Computed values

- chalcopyrite GaLiTe2: r²SCAN+D3(BJ) electron band mass 0.51 m₀
- BaSrO4 (Cmmm): PBEsol+D3 electron band mass 0.56 m₀
- TlLi5O4 (P2/m, no. 10): r2SCAN electron band mass 0.52 m₀
- InAgGeO4 (I-4, no. 82): HSE06 electron band mass 0.33 m₀
- CsPbSb (R3m): LDA (remark: doubtful) electron band mass 0.25 m₀
- Cd4S2SeTe (P3m1, no. 156): HSE06 electron band mass 0.13 m₀
- AlCdSiN3 (P21, no. 4): r2SCAN electron band mass 0.35 m₀
- CdCuCsSe2 (Cmme, no. 67): LDA electron band mass 0.25 m₀
- AgGdTe2 (P-421m, no. 113): r2SCAN electron band mass 0.47 m₀
- AlIn4AgSe8 (P-42m, no. 111): optB88-vdW (remark: doubtful: the gap is so narrow that the bands may be inverted) electron band mass 0.10 m₀
- Li6SbO5I (F-43m, no. 216): HSE06 electron band mass 0.49 m₀
- AlGaIn2P3Sb (Cm, no. 8): PBEsol (remark: doubtful: the gap is so narrow that the bands may be inverted) electron band mass 0.08 m₀
- AgNa3K4O4 (I-42m, no. 121): r2SCAN electron band mass 0.37 m₀
- Hf2Na2O5 (C2/m, no. 12): PBEsol electron band mass 0.52 m₀
- BiAuCaSr (F-43m, no. 216): BEEF-vdW electron band mass 0.29 m₀
- KRb2CsI4 (Cmmm, no. 65): EV93 electron band mass 0.38 m₀